Computed values

tetragonal Ir$_{3}$VTi$_{4}$ (I4/mmm, #139) by LAK => DOS within ~0.2 eV of E$_{F}$ 0.421 states/eV per atom
tetragonal AlAg (P4/mmm, #123) by HSE06 => DOS within ~0.2 eV of E$_{F}$ 0.330 states/eV per atom, Fermi velocity averaged over the Fermi surface 9.843 10⁵ m/s